Simulation summary

## amorphous In-Ga-Zn oxide (In:Ga:Zn = 2:3:1), O atom (bonded to 3 In and 1 Ga at 1.98 to 2.47 Å), defect-free, quenched sample 3
r2SCAN with semicore states results
remark: such values missed their lab check; a learned potential made the glass
¹⁷O quadrupole coupling constant (C_Q): 2.90 MHz

## glassy Sc2O3, one Kr atom, most stable site in a single supercell, center 0.98 Å from the nearest unperturbed host atom, shortest guest–host distance d(Kr–O) = 2.66 Å, static
r2SCAN+rVV10 results
remark: a learned potential made the glass; bonds of the glass change
atoms-in-molecules (AIM) charge on krypton: -0.02 e
maximum atomic displacement of the glass: 2.49 Å
glass deformation energy E_def: 1.30 eV
strain energy remaining after removal of the gas: 0.67 eV